Calculated properties

Q: What does r2SCAN meta-GGA give for monoclinic VAgSrO4 (space group #14)?
A: The E_f is -2.4 eV atom⁻¹.

Q: What does r2SCAN meta-GGA give for NiCu12Ga3 (space group P4/mmm)?
A: The E_f is -0.1 eV atom⁻¹.

Task: estimate the r2SCAN meta-GGA result for NaSr2GdSn12O16 (space group Pm).
Answer: volume per atom 19 Å^3/atom

Task: estimate the r2SCAN meta-GGA result for orthorhombic Cu8P2S5 (space group #31).
Answer: E_f -0.2 eV atom⁻¹